Computed values

[SevenNet-l3i5 (machine-learned potential)] normal spinel Mg2SnO4 in Fd-3m: highest Γ-point phonon frequency of the simulation cell = 681.8 cm-1